Within BLYP, the (110) facet of chalcopyrite BeSnP2 (3.8 Å slab) is found to have an electron affinity (EA) of 4.13 eV.

A two-dimensional (2D) nanosheet of CdCl2 [No. 166] (2-layer-thick film) was studied in DFT-LDA, where its ionization potential (IP) equals 8.08 eV.

Within DFT (PBE), Ga2SbP [No. 115] is found to have an average volume per atom of 25.4 A^3/atom.

The (11-20) facet of RbLaO2 [No. 166] (5.6 Å slab) was studied in AM05, where its ionization potential (IP) equals 2.33 eV.